Calculated properties

Calculations on LaRh3P (I4mm) with DFT-r2SCAN yield a La 5d contribution to N(EF) in states per eV per La atom of 0.21, a La 4f contribution to N(EF) in states per eV per La atom of 0.070, a Rh 4d contribution to N(EF) in states per eV per Rh atom of 0.54 and a P 3p contribution to N(EF) in states per eV per P atom of 0.25.

Calculations on SrRh2O4 (#59) with r2SCAN shifted to the HSE06 gap yield an absorption threshold for vertical transitions at α = 1 μm⁻¹ of 3.32 eV, a calculated energy difference ΔE (absorption onset minus band gap) of 0.13 eV, an absorption threshold for vertical transitions at α = 10 μm⁻¹ of 3.78 eV, an α at 589 nm (direct transitions only) of 0.00 per μm and an ideal solar cell efficiency for a 0.5 μm thick absorber with direct absorption only of 2.2 %.

Calculations on CuMnGaSe3 (#8) with DFT-r2SCAN yield a zz component of the Cu electric-field-gradient tensor in its principal axis system of 2.13 ×10²¹ V/m², an EFG asymmetry (Cu) of 0.46, an absolute value of eQV_zz/h at the copper nucleus of 11.3 MHz, a highest zero-field quadrupole resonance frequency of the Cu nuclei of 5.87 MHz, a zz component of the Mn electric-field-gradient tensor in its principal axis system of -1.34 ×10²¹ V/m² and an EFG asymmetry (Mn) of 0.45.

Calculations on CsCeCoS3 (#63) with DFT-HSE06 yield a calculated direct band gap of 1.07 eV.